hybrid DFT (HSE06) predicts that La2Cs2TeSe3 (space group P3m1, trigonal) ((11-20) biaxial strain, ε = +2%) has a calculated energy band gap of 2.3 eV.